DFT results

1. hydroxylated monoclinic HfO2(-111) surface (2.3 terminal OH/nm², 2.3 bridging OH/nm²), C atom (bonded to 2 C and F) of intact adsorbed hexafluorobutadiene, surface coverage 0.76 nm⁻²: r²SCAN ΔSCF on r²SCAN+rVV10 geometries (remark: not checked against measurements; a bond of the surface opens) core-level C 1s binding-energy shift (relative to C bonded to 2 C and F in gaseous C4F6) -1.92 eV, initial-state part of the C 1s shift (relative to C bonded to 2 C and F in gaseous C4F6) -0.60 eV, final-state (screening) part of the C 1s shift (relative to C bonded to 2 C and F in gaseous C4F6) -1.32 eV
2. GaN(10-10) (initially clean) + 2.0 HCl(ads) per nm², cell area 0.99 nm²: r²SCAN+rVV10 mean net atomic charge (Bader) of added Cl with 1 Ga neighbours -0.64 e, mean Cl-Ga bond distance for added Cl coordinated to 1 Ga 2.180 Å
3. gaseous Cu(allyl)2, name: bis(allyl)copper: binary-encounter-Bethe (BEB) theory on Hartree-Fock orbitals with an ωB97M-V threshold (remark: not checked against measurements; its ionization threshold is unsure; Hartree-Fock's electronic state may differ from DFT's) 8 eV total electron ionisation (EI) cross-section 0.289 Å², 10 eV total electron ionisation (EI) cross-section 1.09 Å², 12 eV total electron ionisation (EI) cross-section 1.90 Å², 15 eV total electron ionisation (EI) cross-section 3.44 Å², 20 eV total electron ionisation (EI) cross-section 6.74 Å², 30 eV total electron ionisation (EI) cross-section 11.8 Å²
4. the reaction Co(cyclo[CCHCHCHCH])* → Co* + cyclo[CCHCHCHCH]* on Co/Si-terminated CoSi(100) precovered with 15.4 Si per nm², 1.17 nm² cell: RPBE//rev-vdW-DF2 (remark: the barrier may be too high, as the path starts above the reactants' lowest state; the saddle has no imaginary mode on a rigid slab; the clean surface's value is doubtful) ΔΔE_TS (covered − clean, each vs. gas phase) -0.60 eV